Computed values

When C15 Laves phase BaPt2(331) is calculated with r2SCAN meta-GGA, the surface energy σ is 0.95 J m⁻².
When Al3 Sb3 Ti4 Zr6(10-11) (space group P-62m) is calculated with r2SCAN meta-GGA, the surface energy σ is 1.83 J m⁻².
We ran DFT (PBEsol) on C4 Ti3 W1(01-18) (space group R-3m) and found that its surface energy σ is 1.72 J m⁻².
We ran DFT (PBEsol) on the (110) surface of Zr4Ni2N (space group Fd-3m) (no spin) and found that its surface energy σ is 2.24 J m⁻².
When As7 Ge4 In1 Rb2(40-1) (space group Cm) is calculated with r²SCAN+rVV10, the surface energy σ is 0.45 J m⁻².
When the (331) surface of NiZnBi (space group F-43m) (no spin) is calculated with r2SCAN meta-GGA, the surface energy σ is 0.81 J m⁻².
We ran r2SCAN meta-GGA on orthorhombic YInO3(110) and found that its surface energy σ is 1.51 J m⁻².
When Bi3 Cd5 O12(10-10) (space group P-62m) is calculated with r2SCAN meta-GGA, the surface energy σ is 0.59 J m⁻².
When the (112) surface of MgFeGaO4 (space group P4122) is calculated with r²SCAN+U, the surface energy σ is 1.69 J m⁻².
We ran DFT (PBEsol) on the (11-20) surface of Ta3AsTe3 (space group P63/m) and found that its surface energy σ is 1.05 J m⁻².
We ran r2SCAN meta-GGA on the (001) surface of Ti6Co7Ga16 (space group I4/mmm) and found that its surface energy σ is 1.55 J m⁻².
When Nb2 O8 Sr3(10-11) (space group R-3m) is calculated with r2SCAN meta-GGA, the surface energy σ is 0.63 J m⁻².